DFT results

Compound; Symmetry; Case; Functional; Remark; Result
niobium boride (Nb5B6); Cmmm, orthorhombic; crystal structure from r2SCAN, cell edges a, c, b in order of increasing length; r²SCAN with spin–orbit coupling + Boltzmann transport with a constant relaxation time; the same calculation in r2SCAN missed its lab check on Hall coefficients for a constant mean free path; "ordinary Hall coefficient for B ∥ a and ω_cτ ≪ 1 at 295 K (R_H < 0 for electrons) -6.35 ×10⁻¹⁰ m³/C; low-field Hall coefficient R_0 for H ∥ b at T = 295 K -2.41 ×10⁻¹⁰ m³/C; low-field ordinary Hall coefficient R_H at 295 K for B ∥ c -1.08 ×10⁻¹⁰ m³/C; orientationally averaged weak-field ordinary Hall coefficient at 295 K -3.28 ×10⁻¹⁰ m³/C"
AlN(0001) with 3/4 ML NH2 and 1/4 ML NH3 on the top-layer Al atoms; -; reaction N-H* + MoCl5 → N-MoCl4* + HCl, 1.00 nm² periodic slab, gas held at 10 Pa; transition-state theory on rev-vdW-DF2//r²SCAN+rVV10; "this method missed its lab check on sticking probabilities; a lower path may exist; a proton moves first, over the path's highest saddle; includes a surface proton's move; other bonds change too; the polar slab has an unscreened field"; "activation energy of the reaction from the adsorbed state, from the local Arrhenius slope at 250 °C 0.48 eV; log10 of the first-order rate constant for reaction of the adsorbed species, in s⁻¹, at 250 °C 8.9"
TiN(111), with a full layer of NH in the places of the next N; -; reaction N-H* + SiMe3(NMe2) → N-SiMe3* + HNMe2 (first ligand exchange), 0.93 nm² supercell; r²SCAN+rVV10; -; interatomic distance of the newly created Si-N bond in the reaction product 1.77 Å
Te substituting for Cu at the Σ5 (210)[001] symmetric tilt grain boundary in fcc Cu; -; one Te atom per 0.14 nm² of boundary, pulled along its normal at 0 K with the lateral lattice held, 30-site bicrystal 3.6 Å across at its narrowest with boundaries 12 Å apart; RPBE; "not checked against measurements; usually a few % past an instability"; ideal strength in tension, taken as the highest normal stress 7.6 GPa
α-AlF3(01-12) with an added AlF3 monomer; -; reaction Al(acac)* + F* + Hacac(g) → Al(acac)2* + HF(g) at the added Al atom (originally bonded to 5 F), 1.92 nm² supercell; RPBE//r²SCAN+rVV10; "not checked against measurements; a state may be metastable"; reaction energy of the ligand uptake step -0.62 eV
amorphous Ga-Zn oxide (Ga:Zn = 2:1); -; "Zn atom (neighbours O at 1.89, 1.91, 2.05 and 2.05 Å; nearest metal Ga at 2.80 Å; 3.63 Å from the defect) at an O vacancy (charge +2; the missing O was bonded to 2 Ga and 2 Zn; nearest metals Ga at 1.8 Å, Zn at 2.3 Å, Zn at 2.6 Å, Ga at 2.6 Å and Zn at 3.0 Å)"; DFT (r2SCAN); "not checked against measurements; a learned potential made the glass; includes a lasting rearrangement of the glass; without the cell's charged background, about 0.2 eV higher per unit of positive charge; with the core hole its sign may differ"; "initial-state Zn 1s core-level binding energy shift relative to the Zn average in the defect-free film 0.69 eV; initial-state zinc 1s core-electron binding energy minus that of the same atom without the defect 1.12 eV"
product complex of the gas-phase ligand exchange Ir(acac)(CO)2 + BCl3 → IrCl(CO)2 + BCl2OC(CH3)(CHC(CH3)(O)); -; "singlet; acac: acetylacetonate"; ωB97X-D3(BJ); -; "entropy relative to the separated reactants at 298 K and 1 bar -167.6 J/(mol K); length of the extra iridium-chlorine bond connecting the two reaction partners 2.43 Å; bond order (Mayer) of the additional Ir···Cl bonding interaction between the reactants 0.44; net Hirshfeld charge on the first reactant moiety 0.29 e"
β-Si3N4(0001) with 6.0 Si-H and 6.0 NH per nm²; -; "surface Si atom (bonded to 4 N; 1.6 Å below the surface's top heavy atom; one of 9 alike)"; PBEsol ΔSCF on r²SCAN+rVV10 geometries; its lab check passed, but had no case like this; Si 2p3/2 ionization potential (IP, relative to vacuum, aligned to one experimental line) 105.63 eV
MoO2Cl2 over hydroxylated h-La2O3(0001) (hexagonal, 10.0 OH per nm²); -; intact molecule, surface coverage 0.83 nm^-2; rev-vdW-DF2//r²SCAN+rVV10; "not checked against measurements; partly dissociated, with a bond stretched by over 18%; one of several forms of this termination; the surface is metastable, as it has a lower form; a bond of the surface opens"; adsorption energy E_ads (negative = exothermic) -2.77 eV
dissociation of adsorbed MoO2F2 into adsorbed MoOF2 and O on Mo(111); -; -; harmonic transition-state theory on optB88-vdW//rev-vdW-DF2; the same calculation in rev-vdW-DF2 missed its lab check on barriers; "log10 of the forward rate constant in s⁻¹ at 200 °C 6.0; log10 of the forward rate constant in s⁻¹ at 300 °C 7.2; log10 of the forward rate constant in s⁻¹ at 400 °C 8.1; common logarithm of the rate constant of the back reaction in s⁻¹ per site, at 300 °C and unit coverages 6.6; log10 of the reactive uptake coefficient per gas-surface collision at T = 300 °C 0.0"
Al-V compound Al3V; I4/mmm, tetragonal; substitutional V on the Al sublattice paired with a single Al vacancy, Strukturbericht D0_22; RPBE + transition-state theory with r²SCAN vibrations; "the same calculation in r2SCAN missed its lab check on diffusion in compounds; uses lower magnetic states in which it wasn't relaxed"; log10 of the defect diffusivity in the basal plane in cm²/s at 300 °C -11.9
bilayer of a-HfO2 on top of a-SiO2; -; "O atom (bonded to 2 Si at 1.71 to 1.77 Å and 1 Hf at 2.13 Å; 1.5 Å from the defect's centre; 0.7 Å into the amorphous SiO2 from the interface) at an O vacancy (charge +2; 0.3 Å into the amorphous HfO2 from the interface) in a stack"; PBEsol ΔSCF on HSE06 geometries; "atoms' shifts narrowly missed their lab check; one small model of the interface; includes a wider rearrangement of the stack; atoms move off their sites; includes this model's interface dipole"; "O 1s chemical shift from the average binding energy in the bulk-like region of the amorphous HfO2 in the absence of the defect 3.46 eV; oxygen 1s chemical shift excluding final-state screening, referred to the average photoemission line inside the amorphous HfO2 film without the defect 2.43 eV; core-hole relaxation contribution to the O 1s chemical shift vs. the defect-free a-HfO2 interior average 1.03 eV"